First-principles data

## cubic Mg₃InN in #221
r2SCAN results
density: 4.04 g/cm³
energy above competing phases: 99 meV/atom
cohesive energy: 2.89 eV/atom
states at Fermi level: 0.26 per eV per atom

## tetragonal Mg₂MnF₆ in #136
r2SCAN+U results
density: 3.46 g/cm³
energy above competing phases: 7 meV/atom

## CsDyBeTe3 in Cmcm
r2SCAN+rVV10 results
density: 5.51 g/cm³
energy above competing phases: 22 meV/atom

## rutile-type PdF2 in P42/mnm
r2SCAN results
density: 5.69 g/cm³
energy above competing phases: -92 meV/atom
cohesive energy: 3.36 eV/atom
lab value: density 5.8 g/cm³ (tetragonal); PdF2 (phase not stated): cohesive energy 3.46 eV per atom (heats of formation)